First-principles data

AlGa (space group Cm) by r²SCAN+SOC (remark: doubtful: the cell and its end members may not have kept one structure) => ΔE<sub>mix</sub> vs. R-3m Ga and R-3m Al -41.15 meV per atom